When the CuNiYZn(11-20) surface (space group R3m) (film thickness 6.2 Å) is calculated with DFT-PBEsol, the density of states within about 0.2 eV of the Fermi level is 0.515 states/eV per atom.
We ran DFT-r2SCAN on the Ag3Al4(10-11) surface (space group R-3m) (film thickness 7.6 Å) and found that its surface energy is 0.97 J/m².